Calculations on La4Zn3Sb8 (I-42m) with r²SCAN+rVV10 yield a CIELAB lightness L* of 73, a CIE 1976 a* coordinate of -4, a color parameter b* of -2 and a C* (CIELAB color) of 4.